At the rev-vdW-DF2 on r2SCAN+rVV10 geometries level, the reaction Si-O + HF → Si-F + H-O of one molecule with one Si-O bond in densified amorphous SiO2 (at one 1.64 Å bond picked for a low product, with the attacked Si bonded to 4 O, and the leaving O to 2 Si at an angle of 123° to the bond) (remark: barely checked against measurements; the glass is a bond-switching model; probably about 0.2 eV too low, to judge by coupled cluster on molecules; a higher saddle may lie on the way) shows a transition state energy ETS (referenced to the free gas and pristine glass) of 0.64 eV and an activation barrier ΔE‡ referenced to the molecule's most stable precursor state at the bond of 0.45 eV. At the optB88-vdW//r2SCAN+rVV10 level, the reaction HfCl4 → HfCl3* + Cl* at a full inhibitor layer of butanal (bound by butanal → C4H7O* + ½ H2; 3.8 per nm²), less one molecule per cell, on Ru (0001), bare (1.57 nm² of surface per supercell) (remark: not checked against measurements; from a constrained structure, not a true saddle; the inhibitors move aside, over an unknown barrier) shows a ΔE‡ relative to the separated reactants of -1.93 eV, an activation barrier from the adsorbed state of 0.16 eV and an ETS(inhibited) − ETS(uninhibited), each at its best site of 0.32 eV. According to ωB97M-V//r2SCAN+rVV10, the reaction [C2H3O2]* + Mo(MeCp)(CO)2(NO) → [C2H3O2]Mo(MeCp)(CO)(NO)* + CO (Mo(MeCp)(CO)2(NO) = dicarbonyl(methylcyclopentadienyl)(nitrosyl)molybdenum) at a full inhibitor layer of acetic acid (bound by AcOH + OH* → C2H3O2* + H2O; 5.4 per nm²), less one molecule per cell, on a-Al₂O₃ with an OH site density of 7.2 sites/nm² (1.11 nm² of surface per supercell) (remark: not checked against measurements; an unconfirmed saddle; one patch of a glass that a learned potential made; the reference layer relaxed to a lower form; the slab has a lower form) has a ΔE‡ relative to the separated reactants of 0.89 eV and an activation barrier from the adsorbed state of 1.95 eV. At the rev-vdW-DF2//r2SCAN+rVV10 level, the reaction N-H* + BCl3 → N-BCl2* + HCl on a-Si₃N₄ surface bearing 4.3 NH₂ groups and 4.3 NH groups per nm² (1.16 nm² of surface per supercell) (remark: r2SCAN+rVV10 missed its lab check on barriers; its edge-sharing tetrahedra may be unusually reactive; one patch of a glass that a learned potential made; the slab has a lower form) shows a ΔE‡ relative to the separated reactants of -1.19 eV. According to rev-vdW-DF2//r2SCAN+rVV10, the reaction MoF6 → MoF5* + F* at a full inhibitor layer of butanethiol (bound by BuSH → C4H9* + S* + ½ H2; 2.7 per nm²) on W (110), bare (1.48 nm² of surface per supercell) (remark: not checked against measurements; a higher saddle may lie on the way; an unconfirmed saddle; its electronic state is in doubt; the inhibitors move aside, over an unknown barrier) has a ΔE‡ relative to the separated reactants of -1.47 eV, an activation barrier from the adsorbed state of 0.15 eV and an ETS(inhibited) − ETS(uninhibited), each at its best site of 1.14 eV.